Computed values

Crystal & Symmetry & Functional & E$_f$ [eV atom⁻¹] \\
\hline
PdRh$_5$Zr$_6$ & Immm & DFT-r2SCAN & -0.76 \\
KSrTbBr6 & P-31c & r2SCAN+rVV10 & -2.19 \\
EuY₂UN₄ & P2₁/m, no. 11 & DFT-r2SCAN & -1.72 \\
Au$_5$LaSi$_2$ & Immm & DFT-r2SCAN & -0.43 \\
F$_6$HfK$_2$ & C2/c & DFT-r2SCAN & -3.71 \\
MnAlSiO5 & Pnnm & r2SCAN+U & -2.88 \\
AgS$_4$Ti$_2$ & C2/m & DFT-r2SCAN & -1.27 \\
C$_{13}$H$_{22}$O$_2$ & Cc & r2SCAN+rVV10 & -0.19 \\
Ni$_2$Pr & Fd$\bar{3}$m & DFT-r2SCAN & -0.22 \\
Al$_2$Hf$_2$Ni$_3$Pd & P$\bar{4}$m2 & DFT-r2SCAN & -0.66 \\
O$_{12}$Pu$_3$Rb$_2$Ru & P2 & DFT-r2SCAN & -2.31 \\
LaIr3Ga4 & P4/mmm & DFT-r2SCAN & -0.61 \\
BaBi(SeO3)2Cl & Cmc21 & DFT-r2SCAN & -1.56 \\
Ag$_3$InZn$_2$ & Pmmn & DFT-r2SCAN & -0.01 \\
Cs$_2$CmCl$_8$ & C2/m & r2SCAN+rVV10 & -1.79 \\
BrK$_8$O$_4$ & C2/m & r2SCAN+rVV10 & -1.23 \\